{"compound": "MoVS3Se", "space_group": "Pmm2", "system": "Bi substituting for S (site 2 of 3), 1 in 12", "method": "optB88-vdW", "density of states within about 0.4 eV of the Fermi energy [states/eV per atom]": 0.541}
{"compound": "tetragonal Al2CuNiIr2Zr2", "space_group": "No. 115", "method": "DFT-LDA", "density of states within about 0.4 eV of the Fermi energy [states/eV per atom]": 0.635}
{"compound": "Ti2AlSn", "space_group": "P4/mmm", "system": "neutral Al-on-Sn antisite, 32-atom cell", "method": "r2SCAN+rVV10", "density of states within about 0.4 eV of the Fermi energy [states/eV per atom]": 0.683}
{"compound": "rhombohedral NiIrSr2", "space_group": "No. 160", "system": "neutral strontium interstitial, calculated in a cell of 28 atoms", "method": "DFT (PBEsol)", "density of states within about 0.4 eV of the Fermi energy [states/eV per atom]": 1.046}
{"compound": "tetragonal Ga3Mg", "space_group": "No. 139", "system": "neutral gallium-site vacancy (site 1 of 2), calculated in a cell of 36 atoms", "method": "DFT (PBEsol)", "density of states within about 0.4 eV of the Fermi energy [states/eV per atom]": 0.383}
{"compound": "cubic Zn3Hf3N", "space_group": "No. 227", "system": "zirconium substitutional on hafnium, 1-in-12 replacement", "method": "WC", "density of states within about 0.4 eV of the Fermi energy [states/eV per atom]": 0.594}
{"compound": "HfPd9Sn2", "space_group": "P4/mmm", "system": "neutral Pd vacancy (site 1 of 4), 24-atom cell", "method": "DFT (PBEsol)", "density of states within about 0.4 eV of the Fermi energy [states/eV per atom]": 0.256}
{"compound": "trigonal V2Nb5CN6", "space_group": "No. 156", "system": "phosphorus substitutional on nitrogen (site 2 of 6), P doping level: 5.56%", "method": "DFT (PBEsol)", "density of states within about 0.4 eV of the Fermi energy [states/eV per atom]": 0.325}
{"compound": "cubic AlMoSr2O6", "space_group": "No. 225", "system": "niobium substitutional on molybdenum, 1-in-4 replacement", "method": "OFR2", "density of states within about 0.4 eV of the Fermi energy [states/eV per atom]": 0.265, "near-EF spin polarization [%]": 74.05, "total spin moment per cell [μB]": 3, "highest spin moment of any atom [μB]": 0.803}
{"compound": "B20 NiSi", "space_group": "No. 198", "system": "vanadium substitutional on nickel, 1-in-16 replacement", "method": "MGGAC", "density of states within about 0.4 eV of the Fermi energy [states/eV per atom]": 0.278}
{"compound": "A15 AuTa3", "method": "r2SCAN+D3(BJ)-ATM", "density of states within about 0.4 eV of the Fermi energy [states/eV per atom]": 1.075}
{"compound": "trigonal TiHf2CN2", "space_group": "No. 164", "system": "neutral titanium-site vacancy, calculated in a cell of 24 atoms", "method": "DFT (PBEsol)", "density of states within about 0.4 eV of the Fermi energy [states/eV per atom]": 0.209}
{"compound": "TiNbMo2", "space_group": "P4/mmm", "system": "Pb substituting for Mo, 1 in 16", "method": "DFT (PBEsol)", "density of states within about 0.4 eV of the Fermi energy [states/eV per atom]": 1.030}
{"compound": "Sr2Au4ZnGe3", "space_group": "P-4m2", "method": "r2SCAN meta-GGA", "density of states within about 0.4 eV of the Fermi energy [states/eV per atom]": 0.385}
{"compound": "orthorhombic Pd6Pt2V", "space_group": "No. 69", "system": "neutral platinum-site vacancy, calculated in a cell of 27 atoms", "method": "DFT (PBEsol)", "density of states within about 0.4 eV of the Fermi energy [states/eV per atom]": 0.969}
{"compound": "tetragonal AuTiZr2", "space_group": "No. 123", "system": "neutral zirconium-site vacancy, calculated in a cell of 32 atoms", "method": "DFT (PBEsol)", "density of states within about 0.4 eV of the Fermi energy [states/eV per atom]": 0.877}